First-principles data

Calculations on monoclinic FePtNi₂ (P2/m) (+2.25% biaxial strain in the (010) plane) with PBEsol yield an electronic density of states near the Fermi level (within about 0.4 eV) of 0.959 states/eV per atom, a spin polarization around the Fermi energy of -50.01 %, a largest local magnetic moment (spin contribution) of 2.974 μB, a total energy per atom referenced to zero strain of 8.581 meV/atom and an average in-plane stress (σxx + σyy)/2 (tensile > 0) of 4.922 GPa.
With LDA, we obtain for Nb5SiC6 (P31m) an electronic density of states near the Fermi level (within about 0.4 eV) of 0.368 states/eV per atom.
With r2SCAN, we obtain for orthorhombic Te₂SO₉ (Cmmm) (at 4 GPa) an electronic density of states near the Fermi level (within about 0.4 eV) of 0.150 states/eV per atom.
With GFN1-xTB (tight binding), we obtain for orthorhombic AlB₃As₄ (Imm2) (at 1.5 GPa) (remark: doubtful: the average over energy may be far from the value at the Fermi level itself, and can even change the other way) an electronic density of states near the Fermi level (within about 0.4 eV) of 0.149 states/eV per atom.